Calculated properties

- reaction HfH(NH2)CpCl* → HfH(NH2)Cl* + (Cp)* on Hf/N-terminated HfN(100): harmonic transition-state theory on rev-vdW-DF2 (remark: this method missed its lab check on barriers) log₁₀ of the forward rate constant kf (s⁻¹) at 200 °C -6.5, log₁₀ of the forward rate constant kf (s⁻¹) at 300 °C -3.0, log₁₀ of the forward rate constant kf (s⁻¹) at 400 °C -0.6, log10(k_rev/s⁻¹) at 300 °C, per site at unit coverages 2.4
- the reaction CoCp(CO)2* → Co(CO)2* + (Cp)* on Co/Si-terminated CoSi(100) precovered with 14.1 Si per nm², 1.56 nm² cell: harmonic transition-state theory on optB88-vdW//rev-vdW-DF2 (remark: the same calculation in rev-vdW-DF2 missed its lab check on clean surfaces' barriers; the surface itself rearranges; the barrier may be too high, as the path starts above the reactants' lowest state; DFT didn't follow the whole path; may be too fast, as any rise to the separated fragments isn't counted) log₁₀ of the forward rate constant kf (s⁻¹) at 200 °C 8.5, log₁₀ of the forward rate constant kf (s⁻¹) at 300 °C 9.4, log₁₀ of the forward rate constant kf (s⁻¹) at 400 °C 10.0